Simulation summary

| crystal | system | theory | remark | proportion of sites with a stable charge of +1 [%] |
|---|---|---|---|---|
| amorphous indium silicon oxide (In:Si = 14:1 in atomic ratio) with interstitial hydrogen | 18 sampled electron trap sites, E_F at the CBM | HSE06 | a learned potential made the glass; not checked against measurements | 100 |